DFT results

formula	space group	method	result
AuCr₄S₈	F4̄3m, cubic	r²SCAN	imaginary part of the interband dielectric function at 3 eV 9.3; imaginary part of the interband dielectric function at 5 eV 5.9
GaSnS₃	P2₁, monoclinic	r2SCAN+rVV10	imaginary part of the interband dielectric function at 0.5 eV 1.9; imaginary part of the interband dielectric function at 0.75 eV 7.9; imaginary part of the interband dielectric function at 1 eV 6.9; imaginary part of the interband dielectric function at 1.25 eV 2.2; imaginary part of the interband dielectric function at 1.5 eV 0.16; imaginary part of the interband dielectric function at 2 eV 0.66